Calculated properties

[r2SCAN+U] copper iron oxide CuFeO₂ [Pna2₁, #33]: largest altermagnetic splitting between spin-up and spin-down bands = 0.11 eV, mean altermagnetic spin-splitting energy ⟨ΔE⟩ = 0.014 eV, energy gain of the most stable altermagnetic configuration over the lowest non-altermagnetic one = 52.1 meV per magnetic atom
[r2SCAN+rVV10] T2-MgAl2C2 [P-3m1], (0001) surface: E_vac − E_VBM = 4.05 eV
[r2SCAN] calcium copper sulfide Ca₅Cu₄S₇ [P6₃/mmc, #194]: magnetic moment per atom = 0.00 Bohr magnetons per atom
[r2SCAN] intermetallic CaNdNi₆ [R3̄m, #166]: volumetric mass density = 7.70 g/cm³, ΔE vs. competing phases = 7 meV per atom, Fermi-level density of states = 0.65 per eV per atom
[r2SCAN+rVV10] hafnium tantalum oxide HfTa₂O₇ [P2₁/c, #14]: magnetic moment per atom = 0.00 Bohr magnetons per atom
[r2SCAN+rVV10] Ag2RhSiSe5 [Pnma]: volumetric mass density = 5.99 g/cm³, ΔE vs. competing phases = 49 meV per atom, atomisation energy per atom = 3.74 eV per atom
[HSE06] Bi5Mn7O18 [P-1]: calculated energy band gap = 1.87 eV
[r2SCAN+U] strontium iron tungsten oxide SrFe₆WO₁₃ [Fm3̄, #202]: calculated minimum direct band gap = 2.10 eV
[r2SCAN] intermetallic Ti₂Fe₃Ga [P6₃/mmc, #194]: ΔE_f = -0.32 eV per atom
[r2SCAN+U+rVV10] yttrium cobalt tin oxide Y₂CoSnO₆ [P31m, #157] (remark: the magnetic order is undecided): magnetic moment per atom = 0.10 Bohr magnetons per atom
[r2SCAN+rVV10] palladium zirconium fluoride PdZrF₈ [C2/c, #15]: ΔE_f = -2.68 eV per atom
[PBEsol] intermetallic Cr₃Ga [Pm3̄n, #223]: calculated energy band gap = 0.00 eV